First-principles data

Mo2STe3 in P-3m1 (-3% biaxial strain in the (0001) plane) was studied in r2SCAN+rVV10, where its E_strained − E_unstrained equals 25.36 meV per atom and its mean in-plane normal stress in the tension-positive convention equals -6.028 GPa.
Y4Ga3Si in Cm, monoclinic was studied in PBEsol (remark: doubtful: it relaxed to a cell whose proportions differ from the given one's by over 8%), where its bulk modulus B_0 equals 79 GPa.
Within PET-OMat-S (machine-learned potential), Pb3Ge5 in Amm2, orthorhombic (remark: doubtful: it relaxed to a cell whose proportions differ from the given one's by over 8%; without LO-TO splitting) is found to have a highest-frequency Γ mode without LO–TO splitting of 238 1/cm.
CuCd2AlS4 in I-4, tetragonal was studied in r2SCAN+D4, where its conduction-band effective mass equals 0.19 m0.
ordered Al0.25Ga0.75S in C2, monoclinic was studied in PBEsol, where its directional harmonic mean hole mass ⟨1/m_h*⟩⁻¹ equals 0.554 m0.
AgPbAsO4 in P-1, triclinic was studied in r²SCAN, where its density equals 6.999 g/cm3, its average nearest-neighbor distance equals 1.859 Å, its cell length a equals 4.849 Å, its b equals 5.842 Å, its c-axis length equals 7.993 Å and its average distance from the Ag site to its 2 nearest neighbors equals 2.180 Å.
Within LDA, ordered SiSe1.75S0.25 in P3m1, trigonal (remark: doubtful: the gap is so narrow that the bands may be inverted) is found to have a directional harmonic mean hole mass ⟨1/m_h*⟩⁻¹ of 0.369 m0.
Pt3SiGe4 in R3m, rhombohedral was studied in PBEsol (remark: without LO-TO splitting), where its highest-frequency Γ mode without LO–TO splitting equals 337 1/cm.
Within PET-OMat-S (machine-learned potential), MgCd3SeTe3 in R3m (remark: without LO-TO splitting) is found to have a highest-frequency Γ mode without LO–TO splitting of 245 1/cm.
In6PAs2Sb3 in P3m1, trigonal was studied in HSE06 (remark: doubtful: it includes the strain energy of another functional's geometry), where its enthalpy of formation equals -0.25 eV per atom.
Within HSE06, Mg2Si2P2SbAs in P1, triclinic is found to have a computed band gap E_g of 1.58 eV.
Within LAK, NaBC in P63/mmc, hexagonal is found to have a mean atomic volume of 9.4 Å³/atom.
Within r2SCAN+SOC, ordered Sr0.5Ca0.5Br2 in Cmmm, orthorhombic is found to have a computed E_g (direct) of 5.047 eV.
BaAg2F8 in I422, tetragonal was studied in PBEsol (remark: without LO-TO splitting), where its highest-frequency Γ mode without LO–TO splitting equals 581 1/cm.
Within PET-OMAD-S (machine-learned potential), BaCu2As2 in P4/nmm, tetragonal (+2.4% shear strain between [001] and [100]) (remark: without LO-TO splitting) is found to have a highest-frequency Γ mode without LO–TO splitting of 191 1/cm.
TiNbTa4C6 in C2/m, monoclinic was studied in r²SCAN, where its DOS within ~0.4 eV of E_F equals 0.301 states/eV per atom, its max. Γ phonon freq. (computed cell) equals 697.3 1/cm and its alloy formation enthalpy from the Immm parent compounds TiTa2C3 and NbTa2C3 equals -3.244 meV per atom.